Simulation summary

Within r²SCAN ΔSCF, an In atom (neighbours O at 2.09, 2.14, 2.18, 2.19, 2.20 and 2.39 Å; nearest metal Zn at 2.95 Å) in In-Ga-Zn oxide (amorphous, 2:1:3 metal atomic ratio) (defect-free, quenched sample 5) (remark: not checked against measurements; a learned potential made the glass) is found to have an In 3d BE shift vs. mean In BE of the defect-free film of -0.04 eV. An O_C-O_C pair in C (space group Fd-3m, No. 227) (charge -1, spin 1/2, about Cs symmetry, nucleus: C with 4 C at 1.53 to 1.55 Å, 2.35 Å from the atom with the most spin) was studied in DD-PBE0 on HSE06 geometries, where its ¹³C Fermi contact term a equals 28.0 MHz, its dipolar part of the ¹³C hyperfine interaction, (A∥ − A_iso)/2 equals 2.64 MHz and its spin density integrated over the atom's Voronoi cell equals 0.025 electrons.